Ge₄PtRh₃Sr₂ (#115)
functional: r2SCAN meta-GGA
worst-axis resistivity scaling figure of merit ρ0 × λ: 36.3 ×10⁻¹⁶ Ω m²

In₃Mg (#221)
functional: r2SCAN meta-GGA
lightness (L*): 96
a*: 0.00
CIELAB b* (+ yellow, − blue): 0.00
C* (CIELAB color): 0.00

Zn2ScO2(PO4) (C2/c)
functional: r2SCAN meta-GGA
zinc 3d occupation number per atom: 9.9
band center ε_3d − E_VBM of occupied Zn states: -4.23 eV
scandium 3d occupation number per atom: 1.1
band center ε_3d − E_VBM of occupied Sc states: -3.33 eV
phosphorus 3p occupation number per atom: 1.0
band center ε_3p − E_VBM of occupied P states: -5.81 eV

Fe₂O₄Yb (#12)
functional: r2SCAN+U
450 nm reflectance: 13 %
550 nm reflectance: 13 %
633 nm reflectance: 14 %
650 nm reflectance: 14 %

CrPS₃Se (#12)
functional: r2SCAN+rVV10
Pugh's ratio B/G: 1.54
longitudinal wave velocity: 4.18 km/s
transverse wave speed cT: 2.46 km/s
average speed of sound: 2.73 km/s
Debye temperature: 295 K
κph,min: 0.67 W/m-K

B₂Ca₃Pt₉Si (#164)
functional: r2SCAN meta-GGA
calculated band gap including spin-orbit coupling: 0.00 eV

MoNi₂Ru (#119)
functional: r2SCAN meta-GGA
atomic volume: 12.5 Å^3/atom

MgZnTe2 (Pmc21)
functional: r2SCAN+rVV10
E above hull: 21 meV per atom
cohesive energy: 2.89 eV atom⁻¹
density: 4.66 g/cm^3
ΔEf with SOC: -0.752 eV atom⁻¹